Simulation summary

| compound | symmetry | theory | result |
|---|---|---|---|
| SnGd2O5 | Pbam | r²SCAN+rVV10 | calculated smallest direct gap 3.13 eV |
| C4N5S3 | P-1 | r²SCAN+rVV10 | calculated energy band gap 0.56 eV |